DFT results

* AlVO4 in I-4m2: PW91 (remark: doubtful) mean electron mass 0.42 m_e
* Al4P3As in I-42m, -1% biaxial strain in the (001) plane: rSCAN theoretical smallest direct gap 1.886 eV
* MgZn2O3 in Cm, -1% biaxial strain in the (010) plane: PBE longest distance from O to its first shell of neighbours 2.015 Å, strain normal to the (010) plane 1.037 %
* AuZnH₂ in P4/mmm, tetragonal: PBEsol lowest optical phonon at the zone centre (negative if imaginary) -617.9 cm⁻¹
* GeBiInTe₄ in I-4m2, tetragonal, under an applied pressure of 2 GPa: PET-OMAD-S (machine-learned potential) volume 29.9 Å³/atom
* Heusler VCo₂Si: WC (remark: doubtful: it includes the strain energy of another functional's geometry) energy of formation -0.47 eV/atom
* Cd₂SeTe in P3m1, trigonal: SCAN (remark: doubtful: it includes the strain energy of another functional's geometry) energy relative to the R-3m structure -140.2 meV/atom
* Li₂Zn₃Te₄ in P-43m, cubic, biaxially strained by +0.8% in the (111) plane: PBEsol lattice constant a 6.183 Å, density 5.062 g/cm³, mean distance to the nearest neighbour 2.670 Å, shortest distance from Te to its first shell of neighbours 2.664 Å, longest distance from Te to its first shell of neighbours 2.689 Å, strain normal to the (111) plane -0.559 %